DFT results

Q: What does PBE give for the (11-20) surface of BaCaGa4P4 (P-3m1) (5.9 Å film)?
A: The work function Φ is 3.9 eV.

Q: What does PBEsol give for a (100) slab of TaV (Cmmm, orthorhombic) (4.8 Å film)?
A: The work function Φ is 3.7 eV.

Task: estimate the r2SCAN+D3(BJ) result for a (001) film of Sr2AuC (about 10 Å thick).
Answer: work function Φ 2.8 eV

Task: estimate the PBE result for the (001) surface of Fe2Co (Fmmm) (12.1 Å film).
Answer: work function Φ 4.7 eV

Task: estimate the PBEsol result for the (010) surface of TiVS2 (Pmc21) (17.4 Å film).
Answer: work function Φ 3.0 eV

Task: estimate the rev-vdW-DF2 result for the (10-10) surface of TaMoN2 (P-3m1) (10.0 Å film).
Answer: work function Φ 4.5 eV

Task: estimate the WC result for a (001) thin film of CrO$_{2}$ (about 7 Å thick, with S for the outermost O).
Answer: work function Φ 5.4 eV

Q: What does PBE give for a (10$\bar{1}$1) slab of NiAl$_{4}$ (R$\bar{3}$m, rhombohedral) (4.9 Å film)?
A: The work function Φ is 4.2 eV.

Task: estimate the PBEsol result for a (010) slab of TiPdSi$_{2}$ (P2$_{1}$/m, monoclinic) (3.5 Å film).
Answer: work function Φ 4.6 eV

Task: estimate the r2SCAN+SOC result for a (10-11) film of ThCu2 (about 10 Å thick, with Zn for the outermost Cu).
Answer: work function Φ 3.3 eV

Q: What does PBEsol give for a sheet of Cr2SeTe (P4mm) (1 layer) (remark: doubtful)?
A: The work function Φ is 3.7 eV.

Q: What does PW91 give for a Bi dopant on a Se site (BiSe) (next to 2 Ta and 1 Zr) in a sheet of HfZrTaSe$_{6}$ (1 in 18) (remark: doubtful)?
A: The work function Φ is 4.9 eV.

Q: What does PBEsol give for a (010) slab of SrGa$_{2}$Al$_{2}$ (Imm2, orthorhombic) (8.9 Å film)?
A: The work function Φ is 3.8 eV.

Q: What does PBE give for a (010) slab of SnGe$_{2}$ (Imm2, orthorhombic) (19.3 Å film, hydrogen-capped)?
A: The work function Φ is 4.4 eV.

Q: What does PBE+D3(BJ) give for a sheet of Ge4H (with Cl for the outermost H)?
A: The work function Φ is 6.0 eV.

Q: What does PBEsol give for a sheet of Janus PtSSe (P3m1) (5 layers) (remark: doubtful)?
A: The work function Φ is 5.5 eV.

Task: estimate the HSE06 result for the (110) surface of rock-salt SnSe (Fm-3m) (10.6 Å film).
Answer: work function Φ 4.2 eV
Measurements on SnSe (Pnma) find a work function of 3.9 eV.

Q: What does PBE+D3(BJ) give for a two-dimensional (2D) nanosheet of TiSSe (P3m1, trigonal) (2 layers) (remark: doubtful)?
A: The work function Φ is 5.4 eV.

Task: estimate the r2SCAN+D3(BJ) result for a two-dimensional (2D) nanosheet of TiOBr (Pmmn, orthorhombic) (1 layer).
Answer: work function Φ 4.8 eV

Q: What does PBEsol give for a (110) slab of Li$_{4}$SrN$_{2}$ (I4$_{1}$/amd, tetragonal) (4.0 Å film)?
A: The work function Φ is 2.9 eV.

Q: What does PBEsol give for a (001) slab of B19 TiPt (Pmma, orthorhombic) (19.3 Å film)?
A: The work function Φ is 3.9 eV.

Task: estimate the r²SCAN result for a (100) slab of NbWGe$_{2}$Si$_{2}$ (C2/m, monoclinic) (8.1 Å film).
Answer: work function Φ 4.3 eV

Q: What does LDA give for a (001) slab of Au$_{2}$AgSn (Cmcm, orthorhombic) (9.8 Å film)?
A: The work function Φ is 4.9 eV.

Task: estimate the LDA result for a (010) thin film of TiGe$_{2}$ (about 11 Å thick).
Answer: work function Φ 4.8 eV